DFT results

[HSE06 ΔSCF] monoclinic HfO2(001) on amorphous SiO2, Hf atom (bonded to 5 O at 1.95 to 2.12 Å; 2.1 Å from the defect's centre; 1.7 Å into the monoclinic HfO2 from the interface) at an O vacancy (charge +2; 3.5 Å into the monoclinic HfO2 from the interface) in a stack (remark: atoms' shifts narrowly missed their lab check; one small model of the interface; atoms move off their sites; the defect has rebonded away from its first site; the frozen core made Hf's shifts 21% too large in test molecules): E_B(Hf 4f, with defect) − E_B(Hf 4f, same atom without defect) = 1.51 eV
[PBEsol ΔSCF on r2SCAN geometries] monoclinic hafnium oxide, (Ba_Hf + V_O) complex, charge 0, on the O site with 3 Hf at 2.04 to 2.14 Å, atom: Hf with 6 O at 2.01 to 2.15 Å, 2.3 Å from the defect (remark: such values missed their lab check, which had only other elements; the frozen core may make Hf's shifts 10 to 20% too large): ΔBE(Hf 4f) vs. defect-free bulk = 0.29 eV
[r2SCAN ΔSCF] o-phase Hf0.5Zr0.5O2 with W(001) top and bottom electrodes and 6.0 added O per nm², Hf atom (bonded to 6 O at 2.01 to 2.23 Å; 2.1 Å from the defect's centre; 3.1 Å into the orthorhombic Hf0.5Zr0.5O2 from the electrode's outer plane that the polarization points away from) at an O vacancy (1.4 Å outside the electrode's outer plane that the polarization points away from) in a stack (remark: atoms' shifts narrowly missed their lab check; one small model of the interface; the stack has a lower, rebuilt form; atoms move off their sites; the defect has rebonded away from its first site; the frozen core made Hf's shifts 21% too large in test molecules): E_B(Hf 4f, with defect) − E_B(Hf 4f, same atom without defect) = -0.22 eV
[PBEsol ΔSCF on r2SCAN geometries] hexagonal La2O3 [P-3m1], Hf on La's site next to Zr on La's site, charge 0, on the O site with 4 La at 2.37 to 2.45 Å, atom: Hf with 6 O at 2.08 to 2.17 Å, part of the defect (remark: such values missed their lab check, which had only other elements; the frozen core may make Hf's shifts 10 to 20% too large): Hf 4f core-level shift with respect to Hf_La in the +1 charge state = -0.43 eV